Simulation summary

Within HSE06 level and multiphonon plus radiative capture, with detailed balance, GaN doped with barium is found to have a DLTS peak temperature Tm of 635 K.